| compound | symmetry | system | theory | result | measured |
|---|---|---|---|---|---|
| BaAl2SiTe6 | P1 | - | r²SCAN | total magnetic moment per atom 0.00 Bohr magnetons per atom | - |
| NiF3 | P312 | - | HSE06 | max. atomic moment 1.75 μ_B; saturation magnetization 0.00 T; energy by which FM order is favored over the best competing order -7 meV per magnetic atom | - |
| YNi4As2 | P42/mnm | - | PBE | volume 14.2 Å^3/atom | - |
| CsLiCd3O4 | P21/m | - | r²SCAN | D_calc 6.18 g/cm³; energy above the convex hull of competing phases 56 meV/atom; energy of cohesion 3.19 eV/atom | - |
| MnFe4 | R-3m | - | r²SCAN | volume 12.6 Å^3/atom | - |
| NiMnCrO4 | C2/c | - | r2SCAN+U | max. atomic moment 3.36 μ_B; saturation magnetization 0.79 T; energy by which FM order is favored over the best competing order -51 meV per magnetic atom | - |
| K2MnSe2 | Ibam | - | PBE | total magnetic moment per atom 0.00 Bohr magnetons per atom | - |
| Rb2O2 | Pnma | - | r²SCAN | enthalpy of formation -1.09 eV/atom | Rb2O2 (Immm): formation enthalpy = -472 kJ/mol, or -1.223 eV/atom (298 K) |
| La2B7C | P4bm | no spin | PBE | D_calc 5.61 g/cm³; energy of cohesion 6.42 eV/atom; density of states at the Fermi level 0.17 per eV per atom | - |
| LiCoF4 | P21/c | element: Co | PBEsol+U+V | mean U_LR 5.67 eV; average metal–ligand intersite Hubbard V from linear response 0.98 eV; fraction of d character at the top of the valence band in PBEsol+U+V 18 % | - |
| Pt2Al3 | P-3m1 | - | PBE | total magnetic moment per atom 0.00 Bohr magnetons per atom | - |
| Si2BON3 | P61 | - | r²SCAN | total magnetic moment per atom 0.00 Bohr magnetons per atom | - |